Compound; Space group; System; Method; Remark; Result
C; Fd-3m; Mg on C's site next to N on C's site; HSE06; shallow levels aren't counted; "highest stable charge 1 e; lowest stable charge -1 e"
zinc-blende ZnSe; F-43m, cubic; defect pair of a vacant Zn site and a vacant Se site (VZn–VSe); HSE06; "the host may rearrange around v_Se–v_Zn(+2); shallow levels aren't counted"; highest stable charge 2 e
HfO₂; Pca2₁, orthorhombic; defect pair of a Ti-on-Hf substitution and a F-on-O substitution (TiHf–FO); HSE06; shallow levels aren't counted; "highest stable charge 2 e; lowest stable charge -1 e"
3C-SiC; -; defect pair of interstitial H and a B-on-C substitution (Hᵢ–B_C); HSE06; shallow levels aren't counted; "highest stable charge 1 e; lowest stable charge 0 e"
wurtzite ZnO; P63mc; In on Zn's site next to interstitial H; HSE06; shallow levels aren't counted; "highest stable charge 2 e; lowest stable charge 0 e"
theta-Al₂O₃; -; defect pair of a F-on-O substitution and a F-on-O substitution (FO–FO); HSE06; shallow levels aren't counted; "highest stable charge 2 e; lowest stable charge -2 e"
monoclinic Ga₂O₃; -; defect pair of interstitial H and a Zr-on-Ga substitution (Hᵢ–Zr_Ga); HSE06; shallow levels aren't counted; "highest stable charge 2 e; lowest stable charge 0 e"
monoclinic ZrO₂; -; defect pair of a Sc-on-Zr substitution and a Hf-on-Zr substitution (ScZr–HfZr); HSE06; shallow levels aren't counted; "highest stable charge 2 e; lowest stable charge -1 e"
bixbyite In2O3; Ia-3; Ga on In's site next to Ga on In's site; HSE06; shallow levels aren't counted; "highest stable charge 1 e; lowest stable charge 0 e"
cubic Sc₂O₃; Ia-3, cubic; defect pair of a vacant Sc site and a Mg-on-Sc substitution (VSc–MgSc); HSE06; "Mg_Sc–v_Sc(+2) can rearrange into a lower defect; the host may rearrange around Mg_Sc–v_Sc(+2); shallow levels aren't counted"; highest stable charge 2 e
zircon-type ZrSiO₄; -; defect pair of interstitial H and a vacant Si site (Hᵢ–Va_Si); HSE06; "the host may rearrange around v_Si–H_i(+1); shallow levels aren't counted"; highest stable charge 1 e
diamond cubic Si; -; defect pair of a substitutional Sb atom and a substitutional Sb atom (SbSi–SbSi); HSE06; shallow levels aren't counted; "highest stable charge 2 e; lowest stable charge 0 e"
MgO; Fm-3m, cubic; defect pair of a vacant Mg site and a vacant Mg site (VMg–VMg); HSE06; "the host may rearrange around v_Mg–v_Mg(+1); a lower state of v_Mg–v_Mg(+1) may be missing; shallow levels aren't counted"; highest stable charge 1 e
ZnGaInO₄; P2/m, monoclinic; defect pair of a Li-on-Zn substitution and an Al-on-Ga substitution (LiZn–AlGa), chemically ordered alloy; HSE06; shallow levels aren't counted; "highest stable charge 1 e; lowest stable charge -1 e"
zinc-blende CdTe; -; defect pair of a vacant Te site and an Ag-on-Cd substitution (VTe–AgCd); HSE06; shallow levels aren't counted; "highest stable charge 1 e; lowest stable charge -1 e"
cubic Y₂O₃; -; defect pair of a Ge-on-Y substitution and a F-on-O substitution (GeY–FO); HSE06; shallow levels aren't counted; highest stable charge 2 e